K2SbAs3Te2 in P-1 by r²SCAN+rVV10 -> net magnetic moment 0.00 μB/atom
Pb2OIF in Cmme by r2SCAN -> net magnetic moment 0.00 μB/atom
perovskite VRbF3 by r²SCAN+rVV10 -> net magnetic moment 0.00 μB/atom
SrCr2O4 in Pmmn by r²SCAN+rVV10 -> net magnetic moment 0.00 μB/atom